Computed values

1. CsNaSe (F-43m): DFT (PBEsol) (remark: doubtful) m_h* (harmonic average over directions) 2.037 m_0
2. w-BN, +1.5% strain along the [0001] axis, no transverse cell relaxation: GW (G0W0 from PBE) computed bandgap energy 6.7 eV; vs lab value: unstrained BN (phase not stated): band gap 6.4 eV (300 K, indirect)